First-principles data

tetragonal BaPbW2O8 (#119)
functional: r2SCAN
electronic permittivity by r2SCAN: 3.36

O3-NaScO2
functional: r2SCAN
electronic permittivity by r2SCAN: 3.56

AgC4N3 (R-3c)
functional: r2SCAN
electronic permittivity by r2SCAN: 3.66

monoclinic Tl2SrHfS4 (#15)
functional: r2SCAN
electronic permittivity by r2SCAN: 7.04

Zr2Te4O11Cl2 (P-1)
functional: r2SCAN
electronic permittivity by r2SCAN: 4.38

ZnI2 (I-42d)
functional: r2SCAN
electronic permittivity by r2SCAN: 4.27

CdInAlTe4 (I-4)
functional: r2SCAN
electronic permittivity by r2SCAN: 7.91

Tl2WO3(TeO3) (R3m)
functional: r2SCAN
electronic permittivity by r2SCAN: 5.22

K2AuBi (Cmcm)
functional: r2SCAN
electronic permittivity by r2SCAN: 8.10

tetragonal zircon bismuth vanadium tetraoxide (#141)
functional: r2SCAN
electronic permittivity by r2SCAN: 5.34

rhombohedral potassium metaniobate (#146)
functional: r2SCAN
electronic permittivity by r2SCAN: 4.35
experiment: KNbO3 (Amm2): electronic permittivity 4.5 (single crystal, at 1060 nm, square of refractive index at 1.06 um)

rhombohedral Ca2SeS (#166)
functional: r2SCAN
electronic permittivity by r2SCAN: 4.84